Simulation summary

DFT-LDA gives Sc₂In₂GaN₅ [R3m] (biaxially strained by +1.5% in the (0001) plane) an average volume per atom of 11.4 Å³ per atom.

PET-OMAD-S (machine-learned potential) predicts that Ti₂Mo₂CN [I4̄m2] (biaxially strained by +2.4% in the (100) plane) has an average volume per atom of 12.7 Å³ per atom.

rigid-ion Morse (force field) predicts that SrAl₂ZrO₆ [Imm2] has an average volume per atom of 10.5 Å³ per atom.

SevenNet-0 (machine-learned potential) predicts that Cs₄TiGeCl₁₂ [R3̄m] (at 2 GPa) has an average volume per atom of 28.4 Å³ per atom.

AM05 gives Sn7Si5 [Cm] an average volume per atom of 28.5 Å³ per atom.

DFT (PBEsol) predicts that FeAu₂CdZn₄ [R3̄m] has an average volume per atom of 15.0 Å³ per atom.

DFT (r2SCAN) gives Y₃Sc₂Al₃N₈ [Cm] an average volume per atom of 12.4 Å³ per atom.

vdW-DF gives Fe₂OSe [R3̄m] (remark: not the ground state) an average volume per atom of 14.2 Å³ per atom.